anatase-type ZrO2 [I41/amd]; MACE-MPA-0 (machine-learned potential); formation energy -3.51 eV per atom [experimental value: ZrO2 (monoclinic, P21/c): formation enthalpy = -261.5 kcal/mol (298 K)]
ScAuGa [Imm2]; TM (remark: doubtful: it includes the strain energy of another functional's geometry); formation energy -0.73 eV per atom